Computed values

orthorhombic Mg2SnZnO4 (space group Pmm2, no. 25), Cu_Zn, substituted fraction x = 1/4 / DD-RSH-CAM / calculated HOMO-LUMO energy gap ΔEHL: 2.345 eV / total magnetization of the cell: 1 μB / maximum local spin moment: 0.885 μB
trigonal Ta2CSeTe (space group P3m1, no. 156) / PET-OMAD-S (machine-learned potential) (remark: doubtful: it includes the strain energy of another functional's geometry) / formation energy from the elements: -0.68 eV/atom
orthorhombic Y3ScO6 (space group Cmc21, no. 36), Hf_Sc, substituted fraction x = 1/4 / r²SCAN / calculated max. energy gap near EF: 4.062 eV / calculated HOMO-LUMO energy gap ΔEHL: 0.119 eV
tetragonal FeZn(110) surface (space group P4/mmm, no. 123), thickness t = 10.7 Å / r²SCAN+rVV10 / WF: 4.44 eV
monoclinic Ge8S3Se4Te (space group Cm, no. 8), Sb_Se (site 2 of 4), substituted fraction x = 1/12 / PET-OMAD-S (machine-learned potential) / substitution energy E_sub: 1.03 eV
delafossite AgAlO2 (space group R-3m), (10-10) surface, 4.2 Å film / AM05 (remark: doubtful: it includes the strain energy of another functional's geometry) / surface energy per unit area: 2.40 J/m²
orthorhombic Mg8Au3Bi2(010) surface (space group Cmmm, no. 65), thickness t = 21.9 Å / HSE06 (remark: doubtful: it includes the strain energy of another functional's geometry) / surface energy per unit area: 0.59 J/m²
HfTi7N4 (space group Imm2), neutral N vacancy (site 2 of 3), 36-atom cell, from the pure elements / PET-MAD-S 1.6 (machine-learned potential) / defect formation enthalpy ΔHf: 4.80 eV
SrLa2Ag (space group P4mm), (110) surface, 5.3 Å film / v2-sregTM / density of states N(E) averaged over approximately EF ± 0.2 eV: 1.137 states/eV per atom
orthorhombic SrZnGa2(001) surface (space group Cmcm, no. 63), thickness t = 6.7 Å / rev-vdW-DF2 / calculated bandgap: 0.00 eV
monoclinic TaV5N10 (space group Cm, no. 8) / MACE-MPA-0 (machine-learned potential) / formation energy from the elements: -0.62 eV/atom
monoclinic diindium trisulfide (In2S3) (space group P21/m, no. 11), (100)-oriented surface, thickness t = 12.4 Å / LDA / E_vac − E_VBM: 6.70 eV
tetragonal Hf3TiIr12 (space group P4/mmm, no. 123) / PBEsol / density of states N(E) averaged over approximately EF ± 0.4 eV: 0.731 states/eV per atom
hexagonal LaFI2 (space group P63/mmc, no. 194), 2D slab, 4 monolayers / TPSS / electron affinity: 3.77 eV
orthorhombic Cs2Pb2I3Br3 (space group Pmc21, no. 26) / PBEsol / effective mass of electrons: 0.59 mₑ
tetragonal Zr2PdGa(110) surface (space group P4/mmm, no. 123), thickness t = 6.4 Å / HSE06 (remark: doubtful: it includes the strain energy of another functional's geometry) / surface energy per unit area: 1.57 J/m²
hexagonal ScAg3Zn2(10-10) surface (space group P63/mmc, no. 194), thickness t = 7.7 Å / PBEsol / surface energy per unit area: 1.31 J/m²
tetragonal CrPd4(001) surface (space group I4/m, no. 87), thickness t = 3.9 Å / r²SCAN+SOC (remark: not the ground state) / surface energy per unit area: 1.72 J/m²
trigonal EuZn2Sb2 (space group P-3m1, no. 164), In_Zn, -2% biaxial strain in the (0001) plane (indexed on the ordered cell), 1 in 12 / HISS / density of states N(E) averaged over approximately EF ± 0.4 eV: 0.120 states/eV per atom / spin polarization near EF: 27.71 % / total magnetization of the cell: 42.47 μB / maximum local spin moment: 6.946 μB
HfS2Cl2 (space group C2/m) / r²SCAN+D3(BJ) (remark: doubtful) / reciprocal of the direction-averaged inverse hole effective mass: 2.332 mₑ
hexagonal LaCuO2 (space group P63/mmc, no. 194), Ni_Cu, substituted fraction x = 1/8 / r²SCAN / total magnetization of the cell: 1 μB / maximum local spin moment: 0.884 μB
BaCdOS, (11-20)-oriented film, around 8 Å in thickness, indices relative to the ordered structure's axes, outermost Ba exchanged for Pb / HISS+SOC / calculated minimum vertical band gap: 3.792 eV
orthorhombic In2Ga3P4As (space group Imm2, no. 44) / HISS / calculated minimum vertical band gap: 2.163 eV
monoclinic Zr5Ti3N8 (space group P2/m, no. 10), neutral Ti_Zr (site 3 of 3), 32-site supercell / HSE06 / density of states N(E) averaged over approximately EF ± 0.4 eV: 0.320 states/eV per atom